First-principles data

HSE run on Mg2PdO4 (Cmmm), S substituting for O (4-fold site), 3.12% S finished: calculated widest DOS gap near the Fermi level E_F = 3.034 eV, calculated HOMO-LUMO energy gap ΔE_HL = 3.034 eV
r²SCAN+SOC run on AsSbSe2Y4 (P2/m), point defect W_Sb, sublattice concentration 1/4 (remark: doubtful: it includes the strain energy of another functional's geometry) finished: substitutional energy = 6.37 eV
r²SCAN run on Co7Ni2Pd (P3m1) finished: DOS within ~0.4 eV of E_F = 0.761 states/eV per atom, spin polarisation in the vicinity of the Fermi level = -64.36 %, maximum local spin moment = 1.992 μ_B
GGA-PBEsol run on Zr3TiRh4 (P4/mmm) finished: elastic tensor component C33 = 222.2 GPa, elastic tensor component C44 = 40.65 GPa, Voigt-Reuss-Hill Poisson ratio ν_VRH = 0.432, longitudinal sound velocity v_l (polycrystalline) = 4.863 km/s, transverse elastic wave velocity in the polycrystal = 1.684 km/s, Θ_D (elastic) = 224.0 K
r²SCAN run on F5K2MoO (I4mm) finished: E_f = -2.88 eV atom⁻¹
r²SCANh run on cubic AsB (F-43m) finished: median optical transition energy = 6.490 eV
GGA-PBEsol run on AuI7Pb2 (P-1) finished: lowest optical phonon frequency at Γ (imaginary shown as negative) = 21.73 cm^-1
r²SCAN run on Ga6AlAs5Sb2 (I-4m2), neutral As-on-Sb antisite, 28-atom cell, from the pure elements finished: ΔE_f = -0.70 eV